Calculated properties

* stack of Al2O3 on Ga-terminated GaSb(001), interface 1, the upper cation-terminated (001) face of GaSb against Al2O3: r²SCAN (remark: one small model of the interface; the same calculation in HSE06 missed its lab check) valence band offset (VBM of GaSb less that of amorphous Al2O3) 2.42 eV, conduction band offset (CBM of amorphous Al2O3 less that of GaSb) 1.75 eV
* stack of amorphous HfO2 on monolayer MoS2, interface ID: 1: HISS (remark: one small model of the interface; the same calculation in HSE06 missed its lab check) valence band offset (VBM of monolayer MoS2 less that of amorphous HfO2) 1.25 eV, conduction band offset (CBM of amorphous HfO2 less that of monolayer MoS2) 2.96 eV
* vertical stack of monolayer HfS<sub>2</sub> (top) and polar monolayer CuInP<sub>2</sub>S<sub>6</sub> (bottom), √3×√3 on 1×1, 30° twist, polar layer lattice-matched by strain, its polarization P directed away from HfS<sub>2</sub>, contact at its Cu-free surface: rev-vdW-DF2 with spin-orbit coupling (remark: not checked against measurements) valence band offset (HfS2's edge minus the polar layer's) 0.119 eV, valence band edge of HfS2 relative to the vacuum below the polar layer -5.995 eV, conduction band offset (HfS2's edge minus the polar layer's) -0.146 eV, conduction band edge of HfS2 relative to the vacuum below the polar layer -4.898 eV
* stack of SiO2 on Si(001) (model 4), interface ID: 2: HISS (remark: one small model of the interface; the same calculation in HSE06 missed its lab check) valence band offset (VBM of Si less that of amorphous SiO2) 4.46 eV, conduction band offset (CBM of amorphous SiO2 less that of Si) 2.67 eV
* stack of amorphous Al2O3 on monolayer MoS2, interface ID: 2: HISS (remark: one small model of the interface; the same calculation in HSE06 missed its lab check) valence band offset (VBM of monolayer MoS2 less that of amorphous Al2O3) 1.66 eV, conduction band offset (CBM of amorphous Al2O3 less that of monolayer MoS2) 2.70 eV
* a-La<sub>2</sub>O<sub>3</sub>/a-SiO<sub>2</sub> heterojunction, interface ID: 2: TASK (remark: one small model of the interface; the same calculation in HSE06 missed its lab check) valence band offset (VBM of amorphous La2O3 less that of amorphous SiO2) 2.23 eV, conduction band offset (CBM of amorphous SiO2 less that of amorphous La2O3) 1.41 eV
* stack of SiO2 on 4H-SiC(1-100), interface ID: 2: TASK (remark: one small model of the interface; the same calculation in HSE06 missed its lab check) valence band offset (VBM of 4H-SiC less that of amorphous SiO2) 2.30 eV, conduction band offset (CBM of amorphous SiO2 less that of 4H-SiC) 3.24 eV
* monolayer of PtSe<sub>2</sub> atop a polar Ga<sub>2</sub>S<sub>3</sub> monolayer isostructural with α-In<sub>2</sub>Se<sub>3</sub>, 1×1 PtSe<sub>2</sub> overlayer on the sixfold side of a 1×1 polar layer strained to match it, polarization directed away from the overlayer: optB86b-vdW (remark: not checked against measurements) valence band offset (PtSe2's edge minus the polar layer's) 1.331 eV, valence band edge of PtSe2 relative to the vacuum below the polar layer -4.471 eV
* a stack of amorphous SiO2 on β-Ga2O3(010), interface 2: HISS (remark: one small model of the interface; the same calculation in HSE06 missed its lab check) valence band offset (VBM of β-Ga2O3 less that of amorphous SiO2) -0.28 eV, conduction band offset (CBM of amorphous SiO2 less that of β-Ga2O3) 3.46 eV
* stack of HfO2/nitrided SiO2 on Si(001), interface 1, the upper (001) face of Si against SiO2: TASK (remark: one small model of the interface; the same calculation in HSE06 missed its lab check) valence band offset (VBM of Si less that of amorphous SiO2) 3.54 eV, conduction band offset (CBM of amorphous SiO2 less that of Si) 3.95 eV
* Si<sub>2</sub>N<sub>2</sub>O deposited on Si(001), interface ID: 2: TASK (remark: one small model of the interface; the same calculation in HSE06 missed its lab check) valence band offset (VBM of Si less that of amorphous Si2N2O) 1.65 eV, conduction band offset (CBM of amorphous Si2N2O less that of Si) 2.64 eV
* Si(001) substrate with a SiO<sub>2</sub> interfacial layer (IL) under ZrO<sub>2</sub>, interface 2, the first interface of SiO2 with ZrO2: TASK (remark: one small model of the interface; the same calculation in HSE06 missed its lab check) valence band offset (VBM of amorphous SiO2 less that of amorphous ZrO2) -0.38 eV, conduction band offset (CBM of amorphous ZrO2 less that of amorphous SiO2) -3.44 eV